- In4SnSiO10 (Amm2): DFT (PBEsol) formation energy from the elements -1.77 eV atom⁻¹
- triclinic magnesium pyroborate: DFT (PBE) formation energy from the elements -2.65 eV atom⁻¹
- MoReS2Se2 (P-6m2): DFT-LDA (remark: doubtful: it includes the strain energy of another functional's geometry) formation energy from the elements -0.57 eV atom⁻¹
- BAl2AsSb2 (Cm): WC (remark: doubtful: it includes the strain energy of another functional's geometry) formation energy from the elements 0.01 eV atom⁻¹
- MoOS (P4/nmm): DFT-LDA formation energy from the elements -1.12 eV atom⁻¹
- AlIn3Sb4 (Cm): DFT-LDA formation energy from the elements -0.08 eV atom⁻¹
- Co5Pd2 (C2/m): MACE-MPA-0 (machine-learned potential) formation energy from the elements 0.05 eV atom⁻¹
- In4Te (P-421c): DFT (PBEsol) formation energy from the elements 0.00 eV atom⁻¹
- RbCa4AsO3 (P-6m2): r2SCAN meta-GGA formation energy from the elements -2.12 eV atom⁻¹
- lithium tetrafluoroaluminate (LiAlF4) (R-3m): DFT (PBE) formation energy from the elements -3.06 eV atom⁻¹
- Sn3GeSi2N8 (Pm): PET-MAD-S 1.6 (machine-learned potential) formation energy from the elements -0.18 eV atom⁻¹
- SiGe5P8 (Pm): DFT (PBE) formation energy from the elements 0.22 eV atom⁻¹